DFT results

Q: What does PBEsol give for Ga1 Zr3 in Pm-3m, #221?
A: The Allen–Dynes logarithmic average frequency is 16.0 meV, the London penetration depth λ<sub>L</sub> in the clean limit is 58 nm, the ξ<sub>0</sub> (clean limit) is 833 nm and the twice the first moment of the Eliashberg function α²F(ω) is 128 meV².

Q: What does PBEsol give for Be1 Nb1 Si1 in P-6m2, #187?
A: The Allen–Dynes logarithmic average frequency is 21.9 meV, the London penetration depth λ<sub>L</sub> in the clean limit is 42 nm, the ξ<sub>0</sub> (clean limit) is 1549 nm and the twice the first moment of the Eliashberg function α²F(ω) is 368 meV².

Q: What does PBEsol give for Ac1 N3 Re1 in Pm-3m, #221?
A: The Allen–Dynes logarithmic average frequency is 25.1 meV, the London penetration depth λ<sub>L</sub> in the clean limit is 46 nm, the ξ<sub>0</sub> (clean limit) is 211 nm, the relative width of the superconducting gap distribution on the Fermi surface is 25 % and the twice the first moment of the Eliashberg function α²F(ω) is 982 meV².

Q: What does PBEsol give for Ge3 Ir1 Sr1 in I4mm, #107?
A: The Allen–Dynes logarithmic average frequency is 13.7 meV, the London penetration depth λ<sub>L</sub> in the clean limit is 57 nm, the ξ<sub>0</sub> (clean limit) is 3965 nm and the twice the first moment of the Eliashberg function α²F(ω) is 102 meV².

Task: estimate the PBEsol result for Ac1 Bi1 Sb2 Th2 in P-3m1, #164.
Answer: Allen–Dynes logarithmic average frequency 9.5 meV and twice the first moment of the Eliashberg function α²F(ω) 33 meV²

Q: What does PBEsol give for fluorite-type NbH2 in Fm-3m?
A: The Allen–Dynes logarithmic average frequency is 22.8 meV, the London penetration depth λ<sub>L</sub> in the clean limit is 39 nm, the ξ<sub>0</sub> (clean limit) is 1438 nm and the twice the first moment of the Eliashberg function α²F(ω) is 1023 meV².

Q: What does PBEsol give for Ru1 Sc2 Tc3 in P6<sub>3</sub>/mmc, #194?
A: The Allen–Dynes logarithmic average frequency is 17.3 meV, the London penetration depth λ<sub>L</sub> in the clean limit is 62 nm, the ξ<sub>0</sub> (clean limit) is 22 nm, the relative width of the superconducting gap distribution on the Fermi surface is 42 % and the twice the first moment of the Eliashberg function α²F(ω) is 351 meV².

Q: What does PBEsol give for CeRh6Si4 in P-6m2?
A: The Allen–Dynes logarithmic average frequency is 21.7 meV and the twice the first moment of the Eliashberg function α²F(ω) is 101 meV².

Task: estimate the PBEsol result for La1 Y1 in R-3m, #166.
Answer: Allen–Dynes logarithmic average frequency 7.8 meV, London penetration depth λ<sub>L</sub> in the clean limit 77 nm, ξ<sub>0</sub> (clean limit) 38 nm, relative width of the superconducting gap distribution on the Fermi surface 40 % and twice the first moment of the Eliashberg function α²F(ω) 79 meV²

Task: estimate the PBEsol result for A15 Mo<sub>3</sub>Re.
Answer: Allen–Dynes logarithmic average frequency 18.3 meV, London penetration depth λ<sub>L</sub> in the clean limit 52 nm, ξ<sub>0</sub> (clean limit) 44 nm, relative width of the superconducting gap distribution on the Fermi surface 28 % and twice the first moment of the Eliashberg function α²F(ω) 319 meV²

Q: What does PBEsol give for BaCa in Pm-3m?
A: The Allen–Dynes logarithmic average frequency is 5.6 meV, the London penetration depth λ<sub>L</sub> in the clean limit is 90 nm, the ξ<sub>0</sub> (clean limit) is 2093 nm and the twice the first moment of the Eliashberg function α²F(ω) is 24 meV².

Q: What does PBEsol give for Sb1 Te1 Th1 in P4/nmm, #129?
A: The Allen–Dynes logarithmic average frequency is 11.2 meV and the twice the first moment of the Eliashberg function α²F(ω) is 43 meV².

Task: estimate the PBEsol result for H1 Zr2 in Pn-3m, #224.
Answer: Allen–Dynes logarithmic average frequency 12.0 meV, London penetration depth λ<sub>L</sub> in the clean limit 52 nm, ξ<sub>0</sub> (clean limit) 90 nm, relative width of the superconducting gap distribution on the Fermi surface 34 % and twice the first moment of the Eliashberg function α²F(ω) 276 meV²

Q: What does PBEsol give for Al2 Ca1 Zn2 in I4/mmm, #139?
A: The Allen–Dynes logarithmic average frequency is 18.6 meV and the twice the first moment of the Eliashberg function α²F(ω) is 163 meV².

Q: What does PBEsol give for Sc3Be2Si2As in R-3m?
A: The Allen–Dynes logarithmic average frequency is 29.2 meV and the twice the first moment of the Eliashberg function α²F(ω) is 313 meV².

Q: What does PBEsol give for Cu1 Ge1 Nb3 Ti1 in C2, #5?
A: The Allen–Dynes logarithmic average frequency is 17.4 meV, the London penetration depth λ<sub>L</sub> in the clean limit is 79 nm, the ξ<sub>0</sub> (clean limit) is 697 nm and the twice the first moment of the Eliashberg function α²F(ω) is 159 meV².